First-principles data

V2GeO6 [C2/m]; PBEsol (remark: without LO-TO splitting); highest Γ-point phonon frequency 789 cm-1